monoclinic Zn3Mn3Ba3Se8S in C2/m, monoclinic, close pair
functional: DFT-PBEsol
remark: not the ground state
net spin moment of the cell: 30 μB
largest spin moment on one atom: 4.430 μB
interaction energy of the pair (negative for attraction): -0.013 eV

MgZrNb2O8 in P2, Y substituting for Zr, 1 in 4
functional: optPBE-vdW
net spin moment of the cell: 0.999 μB
largest spin moment on one atom: 0.158 μB

epsilon-indium(II) selenide in P-6m2, hexagonal, vanadium replacing selenium (site 1 of 2), 1 in 16
functional: PBEsol+SOC
remark: doubtful: the moment doesn't fit the electron count, so bands are partly filled on this k-mesh
net spin moment of the cell: 3.981 μB
largest spin moment on one atom: 2.803 μB
largest orbital moment on one atom, in size: 0.066 μB

Ba2UNiO6 in Fm-3m, neutral Li interstitial, 40-atom cell
functional: MS0
net spin moment of the cell: 9 μB
largest spin moment on one atom: 1.647 μB

Cs2ReFBr5 in I4mm, neutral Cs vacancy, 36-atom cell
functional: r2SCAN+D3(BJ)-ATM
remark: not the ground state
net spin moment of the cell: 11 μB
largest spin moment on one atom: 1.483 μB

orthorhombic VTiO4 in Pmc21, orthorhombic, neutral oxygen vacancy (next to 2 Ti and 1 V), 24-atom cell
functional: r2SCAN+D3(BJ)
net spin moment of the cell: 4 μB
largest spin moment on one atom: 1.216 μB

rhombohedral Cr3InMg2S8 in R-3m, rhombohedral, silver replacing magnesium, 1 in 4
functional: SCAN
remark: not the ground state
net spin moment of the cell: 17 μB
largest spin moment on one atom: 2.980 μB

awaruite (FeNi3), germanium replacing nickel, 1 in 24
functional: DFT-PBEsol
remark: doubtful
net spin moment of the cell: 36.86 μB

monoclinic OsClBr3 in Cc, monoclinic, iron replacing osmium, 1 in 6
functional: DFT (r2SCAN)
net spin moment of the cell: 16 μB
largest spin moment on one atom: 3.840 μB

tungstenite (tungsten(IV) sulfide) in P63/mmc, hexagonal, manganese replacing tungsten, 1 in 8
functional: r2SCAN+rVV10
net spin moment of the cell: 1 μB
largest spin moment on one atom: 1.865 μB

triclinic FeZnPO5 in P-1, triclinic, arsenic replacing phosphorus, 1 in 4
functional: DFT (r2SCAN)
net spin moment of the cell: 0.000 μB
largest spin moment on one atom: 3.944 μB

trigonal RuAgKCl6 in P312, trigonal, neutral interstitial helium, 27-atom cell
functional: DFT (LDA)
net spin moment of the cell: 6 μB
largest spin moment on one atom: 1.199 μB

chalcopyrite magnesium germanium diphosphide, manganese replacing germanium, 1 in 8
functional: DFT (r2SCAN)
net spin moment of the cell: 3 μB
largest spin moment on one atom: 3.248 μB

rhombohedral MoSc2MgO6 in R3, rhombohedral, antimony replacing magnesium, 1 in 4
functional: r2SCAN+D3(BJ)-ATM
net spin moment of the cell: 9 μB
largest spin moment on one atom: 1.710 μB

orthorhombic AlMnF5 in Cmcm, orthorhombic, silicon replacing aluminum, 1 in 6
functional: DFT-PBEsol
remark: doubtful: the moment doesn't fit the electron count, so bands are partly filled on this k-mesh
net spin moment of the cell: 29.11 μB
largest spin moment on one atom: 4.166 μB

tetragonal LaSi2TaO8 in I-4, tetragonal, neutral antisite tantalum on the silicon sublattice (site 2 of 2), 24-atom cell
functional: DFT (r2SCAN)
net spin moment of the cell: 1 μB
largest spin moment on one atom: 0.233 μB